Computed values

Within a calculation of effective masses (r²SCAN on HSE06's structure, without spin-orbit coupling), Zn3Al2Se6 (R3) is found to have a conduction-band density of states effective mass of 0.18 m₀, a hole density-of-states effective mass of 3.18 m₀, a ⟨mh*⟩ of 1.10 m₀, a smallest splitting between the lowest and next conduction bands near the conduction band minimum of 0.84 eV, a minimum directional electron effective mass of 0.17 m₀ and a largest principal value of the conduction-band effective mass tensor of 0.19 m₀.

Within r²SCAN+rVV10, CaBi2Ta2O9 (Cmc21) is found to have a conduction-band density of states effective mass of 1.43 m₀, a hole density-of-states effective mass of 8.67 m₀, a smallest splitting between the lowest and next conduction bands near the conduction band minimum of 0.03 eV, a minimum directional electron effective mass of 0.51 m₀, a largest principal value of the conduction-band effective mass tensor of 47.91 m₀ and a splitting between the spin-up and spin-down conduction band minima of 0.00 eV.

orthorhombic La₂ZnO₄ (Pnma, #62) was studied in r2SCAN, where its conduction-band density of states effective mass equals 0.62 m₀, its hole density-of-states effective mass equals 4.84 m₀, its smallest splitting between the lowest and next conduction bands near the conduction band minimum equals 0.66 eV, its minimum directional electron effective mass equals 0.58 m₀, its largest principal value of the conduction-band effective mass tensor equals 0.66 m₀ and its splitting between the spin-up and spin-down conduction band minima equals 0.00 eV.

Within a calculation of effective masses (r²SCAN on HSE06's structure, without spin-orbit coupling), CuZn2GaSe4 (I-4) is found to have a conduction-band density of states effective mass of 0.11 m₀, a hole density-of-states effective mass of 1.89 m₀, a ⟨mh*⟩ of 0.84 m₀, a smallest splitting between the lowest and next conduction bands near the conduction band minimum of 1.60 eV, a minimum directional electron effective mass of 0.11 m₀ and a largest principal value of the conduction-band effective mass tensor of 0.11 m₀.